According to RPBE//r2SCAN+rVV10, the etch step *RuO2F + *F → RuO2F2(g) (the Ru is an adatom, and takes F from the terrace) on Ru(0001) with 1.0 F per nm² on its terrace (1.01 nm² cell) (remark: not checked against measurements; a structure isn't fully relaxed; its electronic state is in doubt) has a reaction energy (to the adsorbed products, before desorption) of 0.16 eV and a desorption energy of the gaseous product of 3.08 eV. At the r2SCAN+rVV10//rev-vdW-DF2 level, the reaction Ni(acac)* → Ni(CH3C(O)CC(CH3)O)* + H* on Al/Ni-terminated NiAl(110) (acac: acetylacetonate) (remark: this method puts whole depositions too far uphill) shows a reaction energy (each species adsorbed separately) of 0.06 eV. According to rev-vdW-DF2//r2SCAN+rVV10, the reaction MoCl5 → MoCl4* + Cl* at a full inhibitor layer of butanal (bound by butanal → C4H7O* + ½ H2; 5.9 per nm²), less one molecule per cell, on bare (110) face of molybdenum (1.54 nm² cell) (remark: not checked against measurements; other bonds change too; the inhibitors move aside, over an unknown barrier) has a reaction energy (from the separated reactants to the adsorbed products) of -2.04 eV. According to RPBE//rev-vdW-DF2, the reaction CHCHCHCHCH* → CHCHCCHCH* + H* on Al-terminated θ-CuAl2(001) (remark: not checked against measurements) has a reaction energy (each species adsorbed separately) of 0.01 eV. At the optB88-vdW//rev-vdW-DF2 level, MoBr2* + H* → MoBr* + HBr* on the Mo/N-terminated β-Mo2N(001) surface (remark: this method puts whole depositions too far uphill) shows a reaction energy (each species adsorbed separately) of 2.30 eV. According to ωB97M-V//r2SCAN+rVV10, the reaction [C4H7O2]* + Mo(CO)6 → [C4H7O2]Mo(CO)5* + CO at a full inhibitor layer of butanoic acid (bound by nPrCOOH + OH* → C4H7O2* + H2O; 3.4 per nm²) on a-SiO2 slab with 4.1 surface OH per nm² (1.45 nm² cell) (remark: not checked against measurements; one patch of a glass that a learned potential made; the slab has a lower form) has a reaction energy (from the separated reactants to the adsorbed products) of 0.16 eV. According to optB88-vdW//rev-vdW-DF2, breakdown of Rh(CH2CHCH2)2 already adsorbed on rhodium (111) into Rh(CH2CHCH2)* and CH2CHCH2* (remark: this method puts whole depositions too far uphill) has a reaction energy (each species adsorbed separately) of -0.18 eV. According to RPBE//rev-vdW-DF2, hydrogen abstraction from CH3CH2OH* by iPr-amd* yielding CH3CH2O* and HiPr-amd* on the (0001) surface of cobalt (HiPr-amd: N,N'-diisopropylacetamidine, iPr-amd: N,N'-diisopropylacetamidinate) (remark: not checked against measurements) has a reaction energy (each species adsorbed separately) of -0.01 eV. At the HSE06-D3(BJ)//r2SCAN+rVV10 level, the reaction O-H* + Mo(MeCp)(CO)2(NO) → O-Mo(CO)2(NO)* + MeCpH (Mo(MeCp)(CO)2(NO) = dicarbonyl(methylcyclopentadienyl)(nitrosyl)molybdenum) at a full inhibitor layer of acetylacetone (enol) (bound by Hacac + OH* → C5H7O2* + H2O; 3.6 per nm²) on a-Al2O3 slab with 7.2 surface OH per nm² (1.11 nm² cell) (remark: not checked against measurements; a surface atom is drawn up, over an unknown barrier; one patch of a glass that a learned potential made; the slab has a lower form) shows a reaction energy (from the separated reactants to the adsorbed products) of 2.12 eV and a reaction energy (from the separated reactants to the separated products) of 1.74 eV. At the HSE06-D3(BJ)//r2SCAN+rVV10 level, the reaction RuCpEt(CO)2 → Ru(C5H5)(CO)2* + Et* (RuCpEt(CO)2 = dicarbonyl(cyclopentadienyl)(ethyl)ruthenium) on amorphous WO3 with an OH density of 4.1 nm⁻², as a model of native W oxide (1.46 nm² cell) (remark: not checked against measurements; one patch of a glass that a learned potential made) shows a reaction energy (from the separated reactants to the adsorbed products) of 0.01 eV. According to rev-vdW-DF2, MoO2Cl2* → MoO2Cl* + Cl* on O-precovered, Si-terminated tetragonal MoSi2(112) (12.1 O/nm²) (1.24 nm² cell) (remark: this method puts whole depositions too far uphill; the surface itself rearranges; an adsorbed state may be short-lived; it may split as it lands; the layer rearranges into a higher form than its reference, and a lower one may exist; the layer has a lower arrangement that the search missed; may include a further rebuilding of the surface) has a reaction energy (each species adsorbed separately) of 0.51 eV. At the r2SCAN+rVV10 level, the reaction [C2H3O2]* + MoCl5 → Cl* + [C2H3O2]MoCl4* at a full inhibitor layer of acetic acid (bound by AcOH + OH* → C2H3O2* + H2O; 5.7 per nm²), less one molecule per cell, on wurtzite-structure (B4) CoO(0001) with 5.7 bridging OH per nm², standing in for the native oxide of cobalt (1.40 nm² cell) (remark: not checked against measurements; other bonds change too) shows a reaction energy (from the separated reactants to the adsorbed products) of -1.29 eV. According to r2SCAN+rVV10, the etch step (*Si)SiCl3 → *SiCl + SiCl2(g) (SiCl2 leaving; once the site has reacted with 2 HCl) on Si(100)-(2×1), with one H on each dimer atom (1.18 nm² cell) (remark: not checked against measurements) has a reaction energy (to the adsorbed products, before desorption) of 1.54 eV. According to rev-vdW-DF2, the reaction NH3* + Br* → NH2* + HBr* on Si-terminated ZrSi2(021) (axes c < a < b) (remark: not checked against measurements) has a reaction energy (each species adsorbed separately) of 0.95 eV. At the RPBE//rev-vdW-DF2 level, the surface reaction AlH_ad → Al_ad + H_ad on the Al termination of Al3Ti(110) (remark: this method puts whole depositions too far uphill) shows a reaction energy (each species adsorbed separately) of 0.09 eV. At the optB88-vdW//rev-vdW-DF2 level, cyclo[CH(SiH2)CHCHCHCH]_ads → Cp_ads + SiH2_ads on the Si-terminated (011) facet of RhSi (MnP prototype, cell axes b < a < c) (remark: not checked against measurements) shows a reaction energy (each species adsorbed separately) of 0.53 eV.